crystal	case	method	remark	result
bimolecular gas-phase exchange AlF3 + SiH(CH3)3 → AlHF2 + SiF(CH3)3	-	ωB97M-V//ωB97X-D3(BJ)	not checked against measurements; the saddle lies below the separated products	298 K activation enthalpy for the singlet channel measured from the separated-reactant asymptote 6.0 kJ mol⁻¹
gas-phase ligand exchange Cu(P(CH3)3)(acac) + SiH2Cl2 → Cu(P(CH3)3)Cl + SiH2ClOC(CH3)(CHC(CH3)(O))	acac: acetylacetonate	r2SCAN-D4//ωB97X-D3(BJ)	not checked against measurements	enthalpy change of the reaction at 298 K -21.8 kJ mol⁻¹
bare WC(0001), ending in W	ordered monolayer of the phosphonic acid C18H39O3P (R-PO(OH)2 → RPO3H* + ½ H2, R = octadecyl), surface density 3.42 molecules per nm², 1 in each cell	BEEF-vdW on rev-vdW-DF2 geometries	not checked against measurements	average reaction energy per adsorbate (uncoated surface and gas as reference, negative = favourable) -3.35 eV; surface work function prior to functionalisation 5.09 eV
a-In-Ga-O (cation ratio In:Ga = 1:5)	O atom (bonded to 1 In and 2 Ga; 3.82 Å from the defect) at an O vacancy holding one H (charge +1; as H on metal; the missing O was bonded to 1 In and 2 Ga; nearest metals Ga at 1.6 Å, Ga at 2.0 Å, In at 2.5 Å, Ga at 3.3 Å and Ga at 3.6 Å)	r²SCAN	not checked against measurements; a learned potential made the glass; without the cell's charged background, about 0.2 eV higher per unit of positive charge; with the core hole its sign may differ	O 1s binding energy shift without final-state effects, relative to the O average in the defect-free film -0.43 eV; initial-state oxygen 1s core-electron binding energy minus that of the same atom without the defect 0.03 eV
a Si dangling bond (backed by three O) near the interface of SiO2 on Si0.75Ge0.25(001) strained to Si	3.6 Å into the amorphous SiO2 from interface 2, total charge 0, reaction: Si-H + H2S → Si-SH + H2	r²SCAN	one path at one site in one model; the products have a lower arrangement; not checked against measurements	final-state energy relative to the isolated neutral passivated site and gas-phase H2S -0.17 eV
(100) surface of Si0.5Ge0.5 with each dimer capped by OH at silicon and H at germanium, the groups alternating sides along the row	C atom (in C6H18N3Ti; bonded to 3 H and N; one of 6 alike) of the adsorbed product of the step O-H* + Ti(NMe2)4 → O-Ti(NMe2)3* + HNMe2, 0.82 nm⁻² coverage	r2SCAN ΔSCF on r2SCAN+rVV10 geometries	not checked against measurements; one random arrangement of the alloy; the product may have lower forms	C 1s core-level shift referenced to C with 3 H neighbours and one N neighbour in Ti(NMe2)4 vapour, averaged over 8 such atoms -0.72 eV; initial-state part of the C 1s shift (relative to C bonded to 3 H and N in gaseous Ti(NMe2)4, a mean over 8 such atoms) 0.34 eV; final-state (screening) part of the C 1s shift (relative to C bonded to 3 H and N in gaseous Ti(NMe2)4, a mean over 8 such atoms) -1.06 eV
SiO2 on Si(111)	O atom (bonded to 2 Si at 1.62 to 1.64 Å with an angle of 153°; 1.9 Å from the defect's centre; 1.0 Å into the amorphous SiO2 from the interface) at a Si vacancy (charge -1; spin moment 1 μB; 0.9 Å into the Si from the interface) in a stack	PBEsol ΔSCF on HSE06 geometries	atoms' shifts narrowly missed their lab check; one small model of the interface; the mean of any spin-split line; the carrier is trapped on other atoms nearby	defect-induced shift in the O 1s binding energy of the same atom -0.20 eV
the aqueous cleavage of the Al-N bond of AlF2(H2O)-NHAl(OH)2(H2O) (a cluster model of AlN) by water	3 further explicit waters, in pure water, hydrolysis	ωB97M-V/C-PCM//B3LYP-D4	this method missed its lab check; includes the metal's uptake of water; the metal may hold too few waters; forms with a further bridge, which can be much lower, were left out	Gibbs free energy of the reactant complex relative to the separated reactants at 25 °C -30.2 kJ mol⁻¹; Gibbs free energy of activation for Al–N bond cleavage at 25 °C relative to the separated reactants 24.5 kJ mol⁻¹; ΔG(separated reactants → product complex) at 25 °C -68.7 kJ mol⁻¹